Simulation summary

When AgCoNI₃ [P3̄1m] is calculated with r2SCAN+U+rVV10, the largest atom-resolved magnetic moment is 2.37 μB, the μ_0M is 0.00 T and the E(lowest non-FM order) − E(FM) is -8.4 meV per magnetic atom.